DFT results

Calculations on Sn on Hf's site next to interstitial N in monoclinic HfO2 (space group P21/c) (charge +1, atom: Sn with 7 O at 2.02 to 2.38 Å, part of the defect) with r2SCAN ΔSCF (remark: such values missed their lab check, which had only other elements) yield a Sn 3d BE shift referenced to the tin-on-hafnium defect with charge 0 of 0.44 eV, an initial-state term of ΔEB(Sn 3d) (reference: Sn on the Hf site, defect charge 0) of 0.46 eV and a final-state component of the Sn 3d CLS (vs. Sn_Hf with q = 0) of -0.02 eV.